Calculated properties

ωB97X-D3(BJ) predicts that the reactant adduct in the vapor-phase protolysis step Ta(NH₂)₂Br₃ + NH₃ → Ta(NH₂)₃Br₂ + HBr (singlet state) has a relative entropy at 298 K and 1 bar (vs. separated reactants) of -147.9 J/(mol K) and a net charge of the first reactant fragment from Hirshfeld population analysis of -0.24 e. vdW-DF2 predicts that BCl3 adsorbed on bare Cu(110) (coverage 0.93 per nm², intact) has a shortest B-Cu bond length between adsorbate and surface of 2.13 Å. r2SCAN meta-GGA gives an O atom (bonded to 2 In and 1 Ga; 2.90 Å from the defect) at interstitial H (charge +1; as a hydroxyl; nearest metals Ga at 2.2 Å, Ga at 2.4 Å, Ga at 2.5 Å, In at 2.9 Å and Ga at 3.3 Å) in indium gallium oxide (amorphous, 1 In per 2 Ga) (remark: not checked against measurements; a learned potential made the glass; without the cell's charged background, about 0.2 eV higher per unit of positive charge; with the core hole its sign may differ) an initial-state O 1s binding energy relative to the average for oxygen in the defect-free film of 0.20 eV and an initial-state O 1s core-level shift (CLS) from the same atom's binding energy in the pristine structure of 0.34 eV. RPBE//rev-vdW-DF2 gives the H-transfer step from adsorbed CHCHCCHCHCHCC to the Rh(100) surface, CHCHCCHCHCHCC* → CHCHCCCHCHCC* + H* (remark: not checked against measurements) a ΔE_r (each adsorbed species calculated separately) of 0.16 eV. HSE06 hybrid DFT gives the Ge_La–Oᵢ center in A-La₂O₃ (charge 0, spin 1/2, about C1 symmetry, nucleus: La with 7 O at 2.36 to 2.72 Å, 2.63 Å from the atom with the most spin) (remark: this charge is never the stable one) a Voronoi atomic spin population ρ of -0.003 electrons and a d-projected spin magnetization within the atom's PAW sphere of -0.002 electrons. r²SCAN ΔSCF on HSE06 geometries gives a Hf atom (bonded to 5 O at 1.95 to 2.12 Å; 2.1 Å from the defect's centre; 1.7 Å into the monoclinic HfO2 from the interface) at an O vacancy (charge +2; 0.8 Å into the monoclinic HfO2 from the interface) in a stack of monoclinic HfO2(001) on amorphous SiO2 (remark: atoms' shifts narrowly missed their lab check; one small model of the interface; the frozen core made Hf's shifts 21% too large in test molecules; not converged with the cell's size) a Hf 4f chemical shift relative to the same atom in the absence of the defect of 1.45 eV. harmonic transition-state theory on RPBE//rev-vdW-DF2 gives the reaction Co(CO)3(NO)* → Co(CO)3* + NO* on Co/Si-terminated CoSi(100) precovered with 2.6 N(CH3)2 per nm² (1.17 nm² cell) (remark: the layer rearranges into a higher form than its reference, and a lower one may exist; no saddle, as the path falls straight to the products; may be too fast, as any rise to the separated fragments isn't counted) a base-10 logarithm of the reaction probability per incident gas molecule at 300 °C, if not blocked by the layer of -7.7. HSE06 ΔSCF on r²SCAN+rVV10 geometries predicts that a Mg atom (in C5H5Mg; bonded to 5 C, and to 3 O of the surface) of the adsorbed product of the step O-H* + MgCp2 → O-Mg(C5H5)* + CpH on hydroxylated wurtzite ZnO(101̄0) (OH_t 3.0 nm⁻², OH_br 3.0 nm⁻², H₂O 3.0 nm⁻²) (adsorbate coverage of 0.75 per nm²) (remark: not checked against measurements; the product may have lower forms) has a Mg 2p3/2 BE shift referenced to Mg bonded to 10 C in the free bis(cyclopentadienyl)magnesium molecule of -1.72 eV. DD-PBE0 on HSE06 geometries gives the Mg_Zr–N_O center in monoclinic ZrO₂ (charge +2, spin 1/2, on the O site with 3 Zr at a mean 2.09 Å, about C1 symmetry, nucleus: Zr with 7 O at 2.05 to 2.29 Å, 3.09 Å from the atom with the most spin) (remark: the isotropic part is numerically unsure by about 3 MHz; the isotropic part lacks core polarization) an isotropic ⁹¹Zr HFCC of -15.4 MHz. HSE06-D3(BJ)//r²SCAN+rVV10 predicts that the reaction CoCp(CO)2 → Co(C5H5)(CO)* + CO (neutral ligand's displacement) on hydroxylated m-HfO₂(1̄11) (2.3 terminal OH nm⁻², 2.3 bridging OH nm⁻²) (surface cell area 1.31 nm²) (remark: not checked against measurements; a spin crossing wasn't calculated; the barrier may be largely the molecule's release from another site) has an overall energy barrier including desorption (largest rise from any state to a later one) of 1.57 eV. RPBE on rescaled rev-vdW-DF2 geometries predicts that B occupying a subsurface interstitial site under the tetragonal MoSi₂(110) surface with mixed Mo/Si termination (most stable subsurface site within 2.15 Å of the surface, 1.9 B per nm²) (remark: the same calculation in rev-vdW-DF2 missed its lab check on pure metals; metastable, as a structure with a displaced host atom lies lower) has a boron absorption energy (gas reference: BH₃ minus 3/2 H₂, negative for exothermic uptake) of -0.04 eV and an energy relative to adsorbed B of 0.10 eV. PBE0-D3(BJ)/SMD//B3LYP-D4 predicts that the aqueous cleavage of the B-N bond of B(OH)2-NHBH2 (a cluster model of boron nitride) by water (3 further explicit waters, in pure water, associative path) (remark: this method missed its lab check; in ωB97M-V/SMD it lies below a neighboring minimum, so is no barrier from that side) has a Gibbs free energy of TS3 (B-N bond cleavage) relative to the separated reactants at 25 °C of 66.0 kJ/mol. rev-vdW-DF2 predicts that cyclo[C(CH)CHCHCHCH] adsorbed on Si-terminated HfSi(210) (axes b < c < a) has a minimum adsorbate–surface C–Si distance of 1.89 Å, a minimum adsorbate–surface C–Hf distance of 2.31 Å, a minimum adsorbate–surface H–Hf distance of 2.20 Å and a maximum C–C bond distance in the adsorbate of 1.45 Å. r²SCAN molecular dynamics predicts that the recoil ejection of F from the surface of Si(100)-(2×1), with one H on each dimer atom, then modified (added HF: 3.4 per nm²) (kick along the outward normal to the F atom, which has 1 F-Si bond to the surface and is outermost, 1.18 nm² cell at 0 K, one trajectory after a recoil of 5.929 eV) (remark: may be off, as the trajectory didn't conserve energy well) has a ΔE_pot(t = 7.23 fs) of 1.32 eV, a ΔE_pot(t = 15.85 fs) of 2.77 eV, a ΔE_pot(t = 29.35 fs) of 3.63 eV and a ΔE_pot(t = 113.35 fs) of 4.56 eV. ωB97X-D3(BJ) predicts that the protonolysis reaction RuCl₄ + HN(CH₃)₂ → Ru(N(CH₃)₂)Cl₃ + HCl in the gas phase (remark: a ground state's spin is unsure) has an entropy of activation at 298 K with respect to the free reactants (singlet channel, 1 bar standard state) of -166.6 J/(mol K) and a ZPE(TS) − ΣZPE(isolated reactants) for the singlet path of -7.8 kJ/mol. r²SCAN+rVV10//rev-vdW-DF2 predicts that the reaction SiH3N(CH3)2* → N(CH3)2* + SiH3* on Ru/Si-terminated CsCl-type RuSi(110) precovered with 12.3 O per nm² (0.97 nm² surface supercell) (remark: the same calculation in rev-vdW-DF2 missed its lab check on clean surfaces' barriers; the surface itself rearranges; the layer rearranges into a lower form than its reference; an adsorbed state may be short-lived; it may split as it lands; counts from the reactant's rearranged layer; the top may be too high, as its layer is in a higher form than the reactant's; the search may have missed a lower arrangement of the layer; may include a further rebuilding of the surface) has an activation energy from the adsorbed reactant of 2.24 eV. rev-vdW-DF2//r²SCAN+rVV10 predicts that the etch step *TiF2 + *F → TiF3(g) (the Ti is an adatom, and takes F from the terrace) on Ti(0001) whose terrace holds 7.6 F atoms per nm² (surface unit cell of 1.19 nm²) (remark: not checked against measurements; its electronic state is in doubt; r2SCAN+rVV10's magnetism here may be an artefact) has a ΔE to the adsorbed final state, prior to desorption of 0.62 eV. r2SCAN meta-GGA predicts that C_O in MgO (space group #225) (net magnetization 1 μB (q = -1), 0 μB (q = -2)) (remark: the carrier changes its orbital on the way; from an extrapolated curve; such barriers missed their lab check, and real ones can be far lower) has a classical hole trapping barrier from configuration-coordinate potential energy curves, defect charge -2 before capture of 2.21 eV. transition-state theory on RPBE predicts that a single Ti adatom on Co(0001) with both in-plane lattice constants reduced by 1.5% (remark: not checked against measurements) has a single-path hopping rate in the most favorable direction at 25 °C of 3.6e+09 s⁻¹, a single-path hopping rate in the most favorable direction at 100 °C of 1.4e+10 s⁻¹ and a single-path hopping rate in the most favorable direction at 250 °C of 6.2e+10 s⁻¹. r2SCAN meta-GGA gives heavily Sb-doped Si₃Ge (P-4m2) with 1.56% substitution on the Ge sublattice (1.9×10²⁰ cm⁻³) (non-SOC calculation, ordered alloy host at its undoped r2SCAN lattice constants, periodic neutral impurity array) (remark: not checked against measurements) an impurity scattering potential for electrons (rms matrix element times cell volume) at q = 0.40 Å⁻¹ and 0.20 eV from the conduction band edge of 40 eV Å³. r²SCAN+rVV10 on r²SCAN geometries gives rhodium interstitial in amorphous Al₂SiO₅ (electron chemical potential at midgap) (remark: not checked against measurements; a learned potential made the glass) a stable charge state q of 1 e. RPBE on rescaled r²SCAN geometries gives P bound to the W vacancy in WC (space group #187) (P coordinated by 3 C and 1 W) (remark: not checked against measurements; the small cell strains the interstitial, raising its energy) a binding energy E_b between the vacancy and the P interstitial (zero-point vibrations omitted, positive if binding is favourable) of 6.39 eV and a zero-point-corrected vacancy binding energy E_bind of interstitial P (ZPE from r2SCAN, positive when binding is favorable) of 6.43 eV. RPBE predicts that the Oᵢ–v_Si center in Ni₂Si (space group #62) (remark: not checked against measurements) has a formation energy relative to the most stable O site in the extreme Ni-rich limit, where a native defect has zero formation energy of 0.00 eV, a formation energy relative to the most stable O site in the extreme Si-rich limit, where a native defect has zero formation energy of 2.71 eV and a relative formation energy of O (most stable site = 0) at chemical potentials midway between the two limits of 1.17 eV. RPBE//r²SCAN+rVV10 predicts that the etch step (*O)3SiF + HCl(g) + NH3(g) → (*O)2SiClF + *OH + NH3(g) (HCl breaking the Si-O back bond, with NH3 as the proton's relay) on α-cristobalite SiO2(101) with 4.9 single silanols per nm² (1.63 nm² cell) (remark: r2SCAN+rVV10 missed its lab check on barriers; a higher saddle may lie on the way; the product is barely a minimum; the saddle covers only a later part of the step; the saddle covers only part of the step) has an E(TS) − E(adsorbed products) of 0.08 eV.